Calculated properties

H/Si(100)-(2×1) (1 H per dimer atom, then H → Br at 1.7 nm⁻²), recoil ejection of Br from the surface, kick along the outward normal to the Br atom, which has 1 Br-Si bond to the surface and is outermost, 1.18 nm² cell at 0 K, one trajectory after a recoil of 4.947 eV / r²SCAN molecular dynamics / maximum restoring force on the Br atom: 2.23 eV/Å / bromine height increase Δh at peak force: 0.74 Å / ejection angle from the surface normal as the Br clears the surface: 19 deg / lateral KE of the ejected Br as it comes clear: 0.08 eV / slab kinetic energy at the moment of Br escape: 0.39 eV / largest displacement of any substrate atom when the bromine atom breaks free of the surface: 0.35 Å